Formula  Space group  Theory  Average volume per atom [Å^3/atom]
tetragonal KMnSe2  I-4m2  r²SCAN  26.8
tetragonal LuCoIrGe2  I-4m2  HISS  16.0